compound & case & functional & computed gap between the highest occupied and lowest unoccupied levels [eV] \\
\hline
1T-titanium disulfide & F_{S}, 1 in every 18 substituted & optB86b-vdW & 0.000 \\